Simulation summary

[r2SCAN+rVV10] GeS2 (amorphous), reaction S-S + CH3OH → S-OCH3 + H-S of one molecule with one S-S bond, at one 2.05 Å bond picked as typical, with the attacked S bonded to 1 S and 1 Ge, and the leaving S to 1 S and 1 Ge at an angle of 93° to the bond, in the product (remark: a learned potential made the glass): Bader charge of the attacked S = 0.28 e, Bader charge of the leaving S = -0.31 e, Bader charge of the molecule's O = -1.09 e, Bader charge of the transferred H = 0.00 e